First-principles data

When monoclinic CaNiSn (P2_1/c, monoclinic) is calculated with r2SCAN, the DOS at E_F with SOC is 0.32 per eV per atom.
When tetragonal Hf2Ag3 (P4/nmm, tetragonal) is calculated with r2SCAN, the DOS at E_F with SOC is 0.25 per eV per atom.